DFT results

Formula; Symmetry; System; Theory; Result
W₄ReB₂P; I4/mcm, No. 140; (1 0 3) surface plane; r2SCAN meta-GGA; γ_surf 2.53 J/m2
Be₂BPN₄; P2₁/c, No. 14; -; r2SCAN meta-GGA; "ρ 3.23 g/cc; E_compound − E_competing phases 91 meV atom⁻¹; atomisation energy per atom 5.67 eV atom⁻¹"
NaSrPd₄Si₄; Cmmm, No. 65; -; r2SCAN meta-GGA; volume 17.8 Å3/atom
Mg₁₄BeAl; P4/mmm, No. 123; -; r2SCAN meta-GGA; net magnetization 0.00 Bohr magnetons per atom
SrGeF₆; R-3, No. 148; -; r2SCAN meta-GGA; "stabilisation energy of the self-trapped hole relative to the delocalised hole 1.61 eV; separation between the STH level and the top of the valence band 4.21 eV; self-trapped hole (STH) migration energy 0.10 eV"
Ga2AlP3; Cc; -; r2SCAN meta-GGA; volume 20.4 Å3/atom
Cd(OH)Cl; P-3m1; -; G0W0 from r²SCAN (with r²SCAN's spin-orbit coupling added); "calculated minimum direct band gap (G0W0+SOC) 4.42 eV; calculated G₀W₀+SOC gap difference E_g(direct) − E_g(fundamental) 0.00 eV"
GdScS₃; Pnma, No. 62; -; r2SCAN meta-GGA; "modulus of rigidity 39 GPa; tensile modulus 100 GPa"
Cu₆MnHfSb₆F₄₂; R-3, No. 148; -; r2SCAN meta-GGA; E_f -2.38 eV atom⁻¹
BaBe₂N₂; I4/mcm, No. 140; -; HSE06 hybrid DFT; calculated smallest direct gap 2.39 eV
Ag2InAlO4; P-3m1; -; HSE06 hybrid DFT; calculated E_gap 2.08 eV
RbY3F10; Fm-3m; -; r²SCAN+rVV10; "ρ 4.69 g/cc; E_compound − E_competing phases -13 meV atom⁻¹; atomisation energy per atom 5.98 eV atom⁻¹"
CuHf₂Ge₂Se₆; Pmn2₁, No. 31; -; r²SCAN+D4; "modulus of rigidity 19 GPa; tensile modulus 49 GPa"
Zr4NbGe3; I4/mcm; (100) surface; r2SCAN meta-GGA; work function φ 3.86 eV
CsCl-type PdCu; -; (1 1 0) surface plane, sites: 1; RPA, on RPBE's structures; ΔE_H* (RPA) -0.53 eV
Li₂Mg₂Hg₃Al₂S₉; Cm, No. 8; P on the S site (P_S); r²SCAN+rVV10, against HSE06's band edges; "acceptor energy level E_A measured from the top of the valence band 1.43 eV; distance of the deepest charge transition level from the closer band edge 1.43 eV; acceptor PL peak energy 0.86 eV; classical energy barrier to non-radiative capture at the defect 0.31 eV"